First-principles data

Calculations on Na3Y2BiSe6 (C2/m) with hybrid DFT (HSE06) yield a calculated smallest direct band-gap energy Eg,dir of 3.51 eV, a calculated band gap with SOC of 2.62 eV and a calculated direct gap Eg,dir with spin-orbit coupling included of 2.71 eV.

Calculations on Cs2NaPCl6 (Fm-3m, no. 225) with r²SCAN+rVV10 yield an EFG tensor eigenvalue Vzz for Cs of 0.00 ×10²¹ V/m², an EFG tensor eigenvalue Vzz for Na of 0.00 ×10²¹ V/m², an EFG tensor eigenvalue Vzz for P of 0.00 ×10²¹ V/m², an EFG tensor eigenvalue Vzz for Cl of 15.2 ×10²¹ V/m², an asymmetry parameter of the electric field gradient at Cl of 0.00 and a Cl quadrupolar coupling constant CQ (absolute value) of 30.1 MHz.

With r²SCAN+rVV10, we obtain for SnPo (R3m) a convex hull distance ΔE_hull of 0.0 meV per atom, a cohesive energy (E_coh) of 3.10 eV atom⁻¹, a density ρ of 7.93 g cm⁻³ and a heat of formation with spin-orbit effects included of -0.070 eV atom⁻¹.

With DFT (r2SCAN), we obtain for Ca3InSn2 (P4/mmm, no. 123) a lightness in the CIE L*a*b* color space of 83, a CIELAB a* of 2, a colour coordinate b* of 19 and a CIELAB chroma C* of 19.

With DFT (r2SCAN), we obtain for Sr2Pt4Zn3Si (P-4m2) a density of states at the Fermi energy of 0.44 per eV per atom.

Calculations on Pd5AgZn6 (Cmmm, no. 65) with DFT (r2SCAN) yield a density of states at the Fermi energy of 0.24 per eV per atom.

With DFT (r2SCAN), we obtain for HfTiSnC (P-6m2) an unscreened Drude plasma energy of 4.82 eV, a minimum Drude plasma frequency over polarization directions of 3.31 eV, a lowest plasmon frequency of 16.77 eV, a solar absorptance of an opaque sample of 47 %, a visible light transmittance of a 10 nm film of 26 % and a spectral width of the hyperbolic regime of 0.00 eV.

Calculations on BaMg4Pd (Pmma, no. 51) with DFT (r2SCAN) yield an interband ε2 at 0.5 eV of 83, an interband ε2 at 0.75 eV of 59, an interband ε2 at 1 eV of 36, an interband ε2 at 1.25 eV of 21, an interband ε2 at 1.5 eV of 14 and an interband ε2 at 2 eV of 12.